Q: What does r2SCAN give for CaMg8Rh4 [I4/mmm]?
A: The Re(ε) at 633 nm is -5.1 and the imaginary permittivity ε″ at 633 nm is 13.

Task: estimate the r2SCAN result for Fe3Pd [P4/mmm].
Answer: Re(ε) at 633 nm -3.8 and imaginary permittivity ε″ at 633 nm 17